compound & symmetry & case & theory & remark & result \\
\hline
PH3 adsorbed on fluorinated MgO(111), with 13.1 bridging F per nm² & - & coverage 1.09 per nm², intact & HSE06-D3//r2SCAN+rVV10 & not checked against measurements & binding energy to the surface (negative if bound) -0.24 eV \\
Ca-Zr co-doped wurtzite AlN with 16.7% Ca and 16.7% Zr on the cation sites & - & (0001) film, +1% biaxial strain, Al32Ca8Zr8N48 SQS cell, homogeneous polarization switching via the h-BN-like structure & r2SCAN+rVV10 & - & volume per cation at the transition state 22.33 Å^3; c/a ratio in the transition-state geometry 1.386; calculated VBM–CBM gap (at the transition state) 0.97 eV \\
c-Si & - & Bi–N complex (Bi_Si–N_i), total magnetization (μB): 0 for q = +2, 1 for q = +1 & r2SCAN meta-GGA & one charge would lose its carrier to a band; this method missed its lab check & (+1/+2) double donor level above the valence band -0.09 eV; (+1/+2) double donor level below the conduction band 0.87 eV \\
Ge-Ge bond cleavage by F⁻ in the germanium cluster model GeH2(GeH3)-GeH3 in water & - & etchant 1 mol dm⁻³, 1 additional explicit solvent water, direct route with no adduct & B3LYP-D4/C-PCM & this method missed its lab check; with so few waters the barrier may be far off; ωB97M-V's barriers for Ge and SiGe are far above those from measured etch rates & G(top) − G(bottom) at 25 °C for the two points that set the ωB97M-V barrier 133.3 kJ/mol \\
the product complex of the gas-phase silylation Ir(acac)3 + SiH4 → Ir(SiH3)(acac)2 + Hacac & - & singlet; Hacac: acetylacetone (enol), acac: acetylacetonate & r2SCAN-D4//ωB97X-D3(BJ) & not checked against measurements & relative enthalpy at 298 K (vs. separated reactants) -11.2 kJ/mol \\
unsupported (-111) nanosheet comprising 6 cationic layers of m-HfO2 (P21/c) & - & adsorbate 2 H2O on each face, 2 Gd on Hf site(s) and 1 O vacancy per 44 Å² surface cell, dopants in the second cation layer from a face & LDA on r2SCAN+rVV10 geometries & not checked against measurements & E_sol (from bixbyite Gd2O3, releasing m-HfO2) 0.391 eV per Gd \\
In-Zn-O in the amorphous phase (In:Zn at. ratio 2:1) & - & In atom (bonded to 5 O and 1 H; to 6 O without the defect; 1.98 Å from the defect) at interstitial H (charge -1; as H on metal; nearest metals Zn at 2.0 Å, In at 2.0 Å, Zn at 2.0 Å, Zn at 2.3 Å and Zn at 3.1 Å) & LAK on r2SCAN geometries & such values missed their lab check, which had only other elements; a learned potential made the glass; it may ionize in a larger cell; usually not the lowest form at this charge & ¹¹⁵In nuclear quadrupole coupling constant (C_Q) -150 MHz \\
a-InGaZnO (In:Ga:Zn = 2:3:1) & - & O atom (bonded to 2 Ga and 1 Zn at 1.84 to 1.94 Å), defect-free, melt-quenched sample 3 & LAK on r2SCAN geometries & such values missed their lab check; a learned potential made the glass & ¹⁷O quadrupolar coupling constant C_Q 4.12 MHz \\
H-covered AlN(0001) surface & - & reaction N2H4(g) + H* → N2H3* + H2(g) (exchange with a surface group; the molecule's H atom bonds to the surface group's H atom, and the rest of the molecule stays on the surface) at a surface Al atom, 3/4-monolayer H on the top-layer atoms, 1.00 nm² in-plane cell & HSE06-D3(BJ)//r2SCAN+rVV10 & its k-points omit Γ, so the gap may be too wide & calculated energy gap of the unreacted thin slab including surface states 4.84 eV; slab HOMO energy vs. vacuum before reaction -8.65 eV; position of the initial slab's lowest empty electronic state relative to E_vac -3.81 eV; calculated E_LUMO − E_HOMO of the thin slab in the TS configuration (surface states counted) 5.08 eV \\
the gas-phase protolysis NbH2Cl3 + H2 → NbH3Cl2 + HCl & - & - & transition-state theory with Eckart tunneling on ωB97M-V//ωB97X-D3(BJ) & this method missed its lab check on rates & log10 k_HPL at 100 °C (k in cm³/molecule/s) -29.1; log10 k_HPL at 200 °C (k in cm³/molecule/s) -25.6; log10 k_HPL at 300 °C (k in cm³/molecule/s) -23.2; log10 k_HPL at 400 °C (k in cm³/molecule/s) -21.6 \\
fluorinated bixbyite Y2O3(111) with 3.1 F/nm² & - & reaction YI* + 2 F* → Y vacancy + YF2I(g) at a top Y atom (originally bonded to 3 O and 3 F), 1.94 nm² surface cell & r2SCAN+rVV10 & not checked against measurements; a state may be metastable & E_des of the etch product 8.68 eV \\
cubic Au & Fm-3m & tantalum replacing gold at the 60-degree (1/2)⟨110⟩ dislocation, dislocation with b = 1/2⟨110⟩ lying along ⟨110⟩ in the (111) slip plane, defect–image distance 8.7 Å along the line & DFT (PBEsol) & - & shortest interatomic distance to Ta in the bulk crystal 2.84 angstrom; Löwdin atomic charge on Ta (bulk) -0.16 e \\